First-principles data

CoAu₂AgIn₂ (R3m) | PET-OMat-S (machine-learned potential) | lowest optical phonon frequency at Γ (imaginary shown as negative): 28.30 cm-1
Y₂Cr₂Si₃ (C2/m) | PET-OMat-S (machine-learned potential) | lowest optical phonon frequency at Γ (imaginary shown as negative): 95.07 cm-1
CoAu7 (Fm-3m) | PET-OMat-S (machine-learned potential) (remark: not the ground state) | lowest optical phonon frequency at Γ (imaginary shown as negative): 37.85 cm-1
YCuS₂ (C2/m) | HSE12s | lowest optical phonon frequency at Γ (imaginary shown as negative): 75.30 cm-1
CsAu₂Br₃ (Cmcm) | SevenNet-0 (machine-learned potential) (remark: doubtful: it relaxed to a cell whose proportions differ from the given one's by over 8%) | lowest optical phonon frequency at Γ (imaginary shown as negative): -28.45 cm-1
C₅H₅I₃GaN (P2₁/c) | PET-MAD-S 1.6+D3(BJ) (machine-learned potential) | lowest optical phonon frequency at Γ (imaginary shown as negative): 13.46 cm-1
MnFeCoNi₅ (Amm2) | MACE-MPA-0 (machine-learned potential) | lowest optical phonon frequency at Γ (imaginary shown as negative): 143.4 cm-1
K₂BrI (P4/mmm) | PBEsol+D3 | lowest optical phonon frequency at Γ (imaginary shown as negative): 33.83 cm-1